The initial uptake of (benzene)(1,3-cyclohexadiene)ruthenium with no inhibitor on (100)-oriented Si substrate (2×1, every dimer atom bonded to one H) relative to an amorphous SiO2 substrate (4.1 OH/nm²) (precursor at 10 Pa) was studied in transition-state theory on HSE06-D3(BJ)//r²SCAN+rVV10 (no better than guessing on published processes) (remark: r2SCAN+rVV10 missed its lab check on sticking probabilities; first steps on ideal surfaces, not a film's selectivity; one patch of a glass that a learned potential made; the limits are for a further step that takes 1 s or no time; the slab has a lower form; this approach missed its lab check on selectivity; uptake on H-terminated Si may be too low; uptake on SiO2 may be too low), where its lower limit of log10 of the uptake rate on H-terminated Si over that on SiO2 (150 °C) equals -10.4, its lower limit of log10 of the uptake rate on H-terminated Si over that on SiO2 (250 °C) equals -10.5, its lower limit of log10 of the uptake rate on H-terminated Si over that on SiO2 (350 °C) equals -9.7, its upper limit of log10 of the uptake rate on H-terminated Si over that on SiO2 (150 °C) equals -2.4, its upper limit of log10 of the uptake rate on H-terminated Si over that on SiO2 (250 °C) equals 0.8 and its upper limit of log10 of the uptake rate on H-terminated Si over that on SiO2 (350 °C) equals 3.0.